DFT results

formula & space group & case & method & result \\
\hline
Hg2ZnTe3 & P3m1 & (11-20) surface, 9.0 Å film & DFT-r2SCAN & mean nearest-neighbour distance 2.694 Å; geometric slab thickness excluding atomic radii 7.559 Å; separation of the closest pair of atoms 2.600 Å \\
C15 ZrCr$_2$ & - & neutral vacancy on the Cr sublattice (V$_{Cr}$), 24-atom cell, Cr-rich & DFT-r2SCAN & E$_{form}$ 3.37 eV \\